AgCu7 intermetallic, slab model of the (100) surface, about 7 Å thick / HSE / calculated band gap 0.00 eV
trigonal RuCo2Ag intermetallic in P3m1, (11-20) surface plane, 7.9 Å film / mBEEF (remark: doubtful: it includes the strain energy of another functional's geometry) / surface energy 1.43 J/m2
orthorhombic Au6CuAl2 intermetallic in Fmmm, (010) surface plane, 11.2 Å film / r2SCAN+D3(BJ)-ATM / density of states within about 0.2 eV of the Fermi level 0.277 states/eV per atom
orthorhombic CdHg2SeTe2 in Cmc2_1, (010) surface plane, 3.9 Å film / HSE / calculated band gap 1.88 eV
tetragonal Fe8Pt intermetallic in I4/mmm, (100) surface plane, 17.1 Å film / HISS / work function 3.75 eV
tetragonal rhodium zinc antimonide Rh4Zn3Sb in I4/mmm / r²SCAN / lattice constant a 4.323 Å / lattice constant c 12.08 Å
trigonal Sr2MgNiIn6 intermetallic in P-3m1, (10-10) surface plane, 17.9 Å film / GGA-PBEsol / surface energy 0.69 J/m2
hexagonal ZrPtGa intermetallic in P-62m / HSE / density of states within about 0.4 eV of the Fermi level 0.191 states/eV per atom
orthorhombic cesium yttrium bromide CsY2Br7 in Cmmm / PET-OMat-S (machine-learned potential) / bulk modulus 25 GPa
Ta5W in Cmmm, (010) surface, 13.8 Å film / GGA-PBEsol / work function 4.85 eV
CdO in Fm-3m / HSE / density of states within about 0.4 eV of the Fermi level 0.011 states/eV per atom
In2CdGa5Se6S2 in R3m, close pair / rVV10 (remark: doubtful: the reference from which the result counts may be unsound) / interaction energy of the pair (negative for attraction) -0.314 eV
trigonal ScAgP2Se6 in P-31c, nanosheet, 3 layers / HISS (remark: doubtful: the cell may not be fully relaxed) / electron affinity 3.70 eV
In5P4As in R-3m, (11-20) surface, 7.7 Å film / r²SCAN / mean distance to the nearest neighbour 2.622 Å / distance between the film's outermost nuclei 6.190 Å / shortest distance between two atoms 2.604 Å
orthorhombic niobium molybdenum germanide Nb6Mo5Ge in Immm, (001) surface plane, 13.5 Å film / r²SCAN / mean distance to the nearest neighbour 2.721 Å / distance between the film's outermost nuclei 11.32 Å / shortest distance between two atoms 2.628 Å
monoclinic Sn4SiGe5 in Cm, substitutional antimony on the tin site (site 2 of 4), 1 in 12 / GGA-PBEsol / density of states within about 0.4 eV of the Fermi level 0.184 states/eV per atom